[PBEsol] rhombohedral Li2SbTaO6 (R3, no. 146): effective mass of electrons = 0.67 m_0
[PBEsol] tetragonal ScYAl2O6 (I-42m, no. 121): effective mass of electrons = 1.04 m_0
[rev-vdW-DF2] ZrO2 (I41/amd), on the lattice of TiO2: effective mass of electrons = 0.45 m_0
[optB88-vdW] hexagonal WMoSe2Te2 (P-6m2, no. 187): effective mass of electrons = 0.47 m_0
[LDA] trigonal Mg3Zn3TeS2Se3 (P31m, no. 157): effective mass of electrons = 0.13 m_0
[PBEsol] In2Al5AsSb4P2 (Cm), -0.5% uniaxial strain along [100]: effective mass of electrons = 0.10 m_0
[SCAN] SnSi2C3 (I-4m2), +2.4% biaxial strain in the (001) plane: effective mass of electrons = 0.29 m_0
[mBJ] tetragonal SnCdO2 (P4mm, no. 99), lattice fixed to that of SnZnO2: effective mass of electrons = 0.41 m_0